Simulation summary

YAlSn in Cmcm; anisotropic Eliashberg theory in r2SCAN; r2SCAN superconducting critical temperature from the anisotropic Eliashberg equations: 0.0 K
PtZnGe in P4_2/mmc, tetragonal; anisotropic Eliashberg theory in r2SCAN; r2SCAN superconducting critical temperature from the anisotropic Eliashberg equations: 4.1 K
NaPdTe in F-43m; anisotropic Eliashberg theory in r2SCAN; r2SCAN superconducting critical temperature from the anisotropic Eliashberg equations: 1.1 K
Ba3SrSn3Si in Amm2, orthorhombic; anisotropic Eliashberg theory in r2SCAN; r2SCAN superconducting critical temperature from the anisotropic Eliashberg equations: 0.0 K
Sr2Rh5B4 in Fmmm, orthorhombic; anisotropic Eliashberg theory in r2SCAN; r2SCAN superconducting critical temperature from the anisotropic Eliashberg equations: 8.7 K
NbGa3 in I4/mmm, tetragonal; anisotropic Eliashberg theory in r2SCAN; r2SCAN superconducting critical temperature from the anisotropic Eliashberg equations: 0.0 K
YCH in C2/m, monoclinic; anisotropic Eliashberg theory in r2SCAN; r2SCAN superconducting critical temperature from the anisotropic Eliashberg equations: 1.9 K
Na2PdH5 in P4/mmm, tetragonal; anisotropic Eliashberg theory in r2SCAN; r2SCAN superconducting critical temperature from the anisotropic Eliashberg equations: 0.6 K